Computed values

RbLiBr2 (Cmcm, orthorhombic), p-type carriers; r2SCAN + spin-orbit coupling; Seebeck coefficient (1e+18 cm⁻³ doping, 600 K) 737 uV/K; Seebeck coefficient (1e+19 cm⁻³ doping, 600 K) 539 uV/K; Seebeck coefficient (1e+20 cm⁻³ doping, 600 K) 341 uV/K; Seebeck coefficient (1e+21 cm⁻³ doping, 600 K) 143 uV/K
K2Cu2ThS4 (C2/m, monoclinic), n-type carriers; HSE06 + spin-orbit coupling; Seebeck coefficient (1e+18 cm⁻³ doping, 600 K) -614 uV/K; Seebeck coefficient (1e+19 cm⁻³ doping, 600 K) -416 uV/K; Seebeck coefficient (1e+20 cm⁻³ doping, 600 K) -219 uV/K; Seebeck coefficient (1e+21 cm⁻³ doping, 600 K) -52 uV/K
SrGeSe2 (Pmc21), holes; HSE06 + spin-orbit coupling; Seebeck coefficient (1e+18 cm⁻³ doping, 600 K) 596 uV/K; Seebeck coefficient (1e+19 cm⁻³ doping, 600 K) 400 uV/K; Seebeck coefficient (1e+20 cm⁻³ doping, 600 K) 223 uV/K; Seebeck coefficient (1e+21 cm⁻³ doping, 600 K) 100 uV/K
Sr2ZnGe2O7 melilite, p-type carriers; HSE06 + spin-orbit coupling (remark: The holes are so heavy that they may hop rather than move in bands, which the calculation assumes); Seebeck coefficient (1e+18 cm⁻³ doping, 600 K) 828 uV/K; Seebeck coefficient (1e+19 cm⁻³ doping, 600 K) 630 uV/K; Seebeck coefficient (1e+20 cm⁻³ doping, 600 K) 432 uV/K; Seebeck coefficient (1e+21 cm⁻³ doping, 600 K) 236 uV/K
Y2P4O13 (C2221, orthorhombic), p-type carriers; HSE06 + spin-orbit coupling; Seebeck coefficient (1e+18 cm⁻³ doping, 600 K) 751 uV/K; Seebeck coefficient (1e+19 cm⁻³ doping, 600 K) 553 uV/K; Seebeck coefficient (1e+20 cm⁻³ doping, 600 K) 354 uV/K; Seebeck coefficient (1e+21 cm⁻³ doping, 600 K) 154 uV/K
Mg2V2O7 (C2/c), holes; HSE06 + spin-orbit coupling (remark: The holes are so heavy that they may hop rather than move in bands, which the calculation assumes); Seebeck coefficient (1e+18 cm⁻³ doping, 600 K) 819 uV/K; Seebeck coefficient (1e+19 cm⁻³ doping, 600 K) 620 uV/K; Seebeck coefficient (1e+20 cm⁻³ doping, 600 K) 422 uV/K; Seebeck coefficient (1e+21 cm⁻³ doping, 600 K) 226 uV/K
Be2Si2AsP3 (C2, monoclinic), p-type carriers; HSE06 + spin-orbit coupling; Seebeck coefficient (1e+18 cm⁻³ doping, 600 K) 619 uV/K; Seebeck coefficient (1e+19 cm⁻³ doping, 600 K) 422 uV/K; Seebeck coefficient (1e+20 cm⁻³ doping, 600 K) 235 uV/K; Seebeck coefficient (1e+21 cm⁻³ doping, 600 K) 87 uV/K
RbLu(SO4)2 (P2/c), electrons; HSE06 + spin-orbit coupling; Seebeck coefficient (1e+18 cm⁻³ doping, 600 K) -496 uV/K; Seebeck coefficient (1e+19 cm⁻³ doping, 600 K) -300 uV/K; Seebeck coefficient (1e+20 cm⁻³ doping, 600 K) -114 uV/K; Seebeck coefficient (1e+21 cm⁻³ doping, 600 K) -21 uV/K
phospham (P212121, orthorhombic), n-type carriers; r2SCAN + spin-orbit coupling; Seebeck coefficient (1e+18 cm⁻³ doping, 600 K) -662 uV/K; Seebeck coefficient (1e+19 cm⁻³ doping, 600 K) -465 uV/K; Seebeck coefficient (1e+20 cm⁻³ doping, 600 K) -274 uV/K; Seebeck coefficient (1e+21 cm⁻³ doping, 600 K) -104 uV/K
LiNbF6 (R-3), holes; r2SCAN + spin-orbit coupling (remark: The holes are so heavy that they may hop rather than move in bands, which the calculation assumes); Seebeck coefficient (1e+18 cm⁻³ doping, 600 K) 922 uV/K; Seebeck coefficient (1e+19 cm⁻³ doping, 600 K) 724 uV/K; Seebeck coefficient (1e+20 cm⁻³ doping, 600 K) 525 uV/K; Seebeck coefficient (1e+21 cm⁻³ doping, 600 K) 326 uV/K
TlErSe2 (R-3m), holes; HSE; Seebeck coefficient (1e+18 cm⁻³ doping, 600 K) 425 uV/K; Seebeck coefficient (1e+19 cm⁻³ doping, 600 K) 233 uV/K; Seebeck coefficient (1e+20 cm⁻³ doping, 600 K) 84 uV/K
Sr2ZnAs2 (Cmc21, orthorhombic), n-type carriers; r2SCAN + spin-orbit coupling (remark: The undoped crystal's own electrons and holes change the coefficient by 10 μV/K or more up to 10¹⁸ per cm³ at 900 K, and the second set's often at heavier doping and lower temperature too. Those values hang on the gap, and on giving electrons and holes the same relaxation time. r2SCAN usually makes a gap too narrow. HSE06 gives these bands a gap of 1.12 eV); Seebeck coefficient (1e+18 cm⁻³ doping, 600 K) -376 uV/K; Seebeck coefficient (1e+19 cm⁻³ doping, 600 K) -202 uV/K; Seebeck coefficient (1e+20 cm⁻³ doping, 600 K) -110 uV/K
PdSO4 (C2/c), holes; HSE06 + spin-orbit coupling (remark: The holes are so heavy that they may hop rather than move in bands, which the calculation assumes); Seebeck coefficient (1e+18 cm⁻³ doping, 600 K) 809 uV/K; Seebeck coefficient (1e+19 cm⁻³ doping, 600 K) 610 uV/K; Seebeck coefficient (1e+20 cm⁻³ doping, 600 K) 412 uV/K; Seebeck coefficient (1e+21 cm⁻³ doping, 600 K) 212 uV/K
Na3BiO(OH)4·2H2O (P-1, triclinic), p-type carriers; HSE06 + spin-orbit coupling (remark: The holes are so heavy that they may hop rather than move in bands, which the calculation assumes); Seebeck coefficient (1e+18 cm⁻³ doping, 600 K) 804 uV/K; Seebeck coefficient (1e+19 cm⁻³ doping, 600 K) 606 uV/K; Seebeck coefficient (1e+20 cm⁻³ doping, 600 K) 408 uV/K; Seebeck coefficient (1e+21 cm⁻³ doping, 600 K) 210 uV/K
Lu2Si2O7 (C2/m), electrons; HSE06 + spin-orbit coupling; Seebeck coefficient (1e+18 cm⁻³ doping, 600 K) -487 uV/K; Seebeck coefficient (1e+19 cm⁻³ doping, 600 K) -292 uV/K; Seebeck coefficient (1e+20 cm⁻³ doping, 600 K) -119 uV/K
Sr3In5 (Cmcm, orthorhombic), p-type carriers; HSE06 + spin-orbit coupling; Seebeck coefficient (1e+18 cm⁻³ doping, 600 K) 12 uV/K; Seebeck coefficient (1e+19 cm⁻³ doping, 600 K) 12 uV/K; Seebeck coefficient (1e+20 cm⁻³ doping, 600 K) 11 uV/K; Seebeck coefficient (1e+21 cm⁻³ doping, 600 K) 8 uV/K
Cu2In2SeS3 (C2), electrons; HSE06 + spin-orbit coupling; Seebeck coefficient (1e+18 cm⁻³ doping, 600 K) -330 uV/K; Seebeck coefficient (1e+19 cm⁻³ doping, 600 K) -152 uV/K; Seebeck coefficient (1e+20 cm⁻³ doping, 600 K) -49 uV/K
4H-cadmium bromide, p-type carriers; r2SCAN + spin-orbit coupling; Seebeck coefficient (1e+18 cm⁻³ doping, 600 K) 782 uV/K; Seebeck coefficient (1e+19 cm⁻³ doping, 600 K) 584 uV/K; Seebeck coefficient (1e+20 cm⁻³ doping, 600 K) 386 uV/K; Seebeck coefficient (1e+21 cm⁻³ doping, 600 K) 196 uV/K
chalcopyrite silver aluminium sulfide, p-type carriers; HSE06 + spin-orbit coupling; Seebeck coefficient (1e+18 cm⁻³ doping, 600 K) 799 uV/K; Seebeck coefficient (1e+19 cm⁻³ doping, 600 K) 601 uV/K; Seebeck coefficient (1e+20 cm⁻³ doping, 600 K) 402 uV/K; Seebeck coefficient (1e+21 cm⁻³ doping, 600 K) 203 uV/K
Mo2Se3S (P3m1, trigonal), p-type carriers; r2SCAN + spin-orbit coupling (remark: The undoped crystal's own electrons and holes change the coefficient by 10 μV/K or more up to 10¹⁹ per cm³ at 900 K, and the second set's often at heavier doping and lower temperature too. Those values hang on the gap, and on giving electrons and holes the same relaxation time. r2SCAN usually makes a gap too narrow. HSE06 gives these bands a gap of 1.19 eV); Seebeck coefficient (1e+18 cm⁻³ doping, 600 K) 571 uV/K; Seebeck coefficient (1e+19 cm⁻³ doping, 600 K) 376 uV/K; Seebeck coefficient (1e+20 cm⁻³ doping, 600 K) 189 uV/K; Seebeck coefficient (1e+21 cm⁻³ doping, 600 K) 76 uV/K
AsPO5 (C2/c, monoclinic), n-type carriers; r2SCAN + spin-orbit coupling; Seebeck coefficient (1e+18 cm⁻³ doping, 600 K) -558 uV/K; Seebeck coefficient (1e+19 cm⁻³ doping, 600 K) -361 uV/K; Seebeck coefficient (1e+20 cm⁻³ doping, 600 K) -177 uV/K; Seebeck coefficient (1e+21 cm⁻³ doping, 600 K) -61 uV/K
Rh2(SO4)3 (R-3), holes; r2SCAN + spin-orbit coupling (remark: The holes are so heavy that they may hop rather than move in bands, which the calculation assumes); Seebeck coefficient (1e+18 cm⁻³ doping, 600 K) 838 uV/K; Seebeck coefficient (1e+19 cm⁻³ doping, 600 K) 640 uV/K; Seebeck coefficient (1e+20 cm⁻³ doping, 600 K) 442 uV/K; Seebeck coefficient (1e+21 cm⁻³ doping, 600 K) 242 uV/K
CdZnSe2 (P-4m2, tetragonal), n-type carriers; r2SCAN + spin-orbit coupling; Seebeck coefficient (1e+18 cm⁻³ doping, 600 K) -309 uV/K; Seebeck coefficient (1e+19 cm⁻³ doping, 600 K) -136 uV/K; Seebeck coefficient (1e+20 cm⁻³ doping, 600 K) -42 uV/K
Bi4Te5Se (C2/m, monoclinic), n-type carriers; r2SCAN + spin-orbit coupling (remark: The undoped crystal's own electrons and holes change the coefficient by 10 μV/K or more up to 10²⁰ per cm³ at 300 K, up to 10²⁰ at 600 K and up to 10²¹ at 900 K, and the second set's often at heavier doping and lower temperature too. Those values hang on the overlap, and on giving electrons and holes the same relaxation time. r2SCAN can close a real gap. HSE06 gives these bands no gap); Seebeck coefficient (1e+18 cm⁻³ doping, 600 K) -29 uV/K; Seebeck coefficient (1e+19 cm⁻³ doping, 600 K) -29 uV/K; Seebeck coefficient (1e+20 cm⁻³ doping, 600 K) -34 uV/K; Seebeck coefficient (1e+21 cm⁻³ doping, 600 K) -53 uV/K